[ωB97X-D3(BJ)] product complex of the gas-phase ligand exchange Rh(C2H4)2(acac) + SiH2Cl2 → Rh(C2H4)2Cl + SiH2ClOC(CH3)(CHC(CH3)(O)), singlet; acac: acetylacetonate: distance between the Rh and O atoms whose bond is broken in the reaction = 3.40 Å, Rh-O MBO (bond broken on reaction) = 0.00, distance between the Si and Cl atoms whose bond is broken in the reaction = 3.32 Å, Si-Cl MBO (bond broken on reaction) = 0.07, Rh–Cl distance (bond formed in the reaction) = 2.35 Å, MBO(Rh–Cl) for the bond formed during the reaction = 0.66
[ωB97X-D3(BJ)] product complex of the gas-phase protolysis Rh(C2H4)2(acac) + HI → Rh(C2H4)2I + Hacac, singlet; Hacac: acetylacetone (enol), acac: acetylacetonate: distance between the Rh and O atoms whose bond is broken in the reaction = 2.14 Å, Rh-O MBO (bond broken on reaction) = 0.18, distance between the H and I atoms whose bond is broken in the reaction = 4.20 Å, H-I MBO (bond broken on reaction) = 0.00, Rh–I distance (bond formed in the reaction) = 2.63 Å, MBO(Rh–I) for the bond formed during the reaction = 0.78
[ωB97X-D3(BJ)] reactant complex of the gas-phase protolysis Rh(C2H4)2(acac) + PH3 → Rh(C2H4)2(PH2) + Hacac, singlet; Hacac: acetylacetone (enol), acac: acetylacetonate: distance between the Rh and O atoms whose bond is broken in the reaction = 2.06 Å, Rh-O MBO (bond broken on reaction) = 0.76, distance between the H and P atoms whose bond is broken in the reaction = 1.41 Å, H-P MBO (bond broken on reaction) = 0.94, Rh–P distance (bond formed in the reaction) = 2.18 Å, MBO(Rh–P) for the bond formed during the reaction = 0.95
[ωB97X-D3(BJ)] product complex of the gas-phase ligand exchange Rh(acac)(cod) + AlH(CH3)2 → RhH(cod) + Al(acac)(CH3)2, singlet; acac: acetylacetonate, cod: 1,5-cyclooctadiene: distance between the Rh and O atoms whose bond is broken in the reaction = 3.34 Å, Rh-O MBO (bond broken on reaction) = 0.00, distance between the Al and H atoms whose bond is broken in the reaction = 1.89 Å, Al-H MBO (bond broken on reaction) = 0.33, Rh–H distance (bond formed in the reaction) = 1.64 Å, MBO(Rh–H) for the bond formed during the reaction = 0.64